Computed values

Al(CH3CH(CH2)CH3)3I/Al3Ta(110) (Al-terminated); rev-vdW-DF2; shortest bond from adsorbate I to surface Al 2.76 Å; longest Al-C bond length within the adsorbate 2.04 Å; longest C-C bond length within the adsorbate 1.54 Å; Al-I bond length within the adsorbate 2.88 Å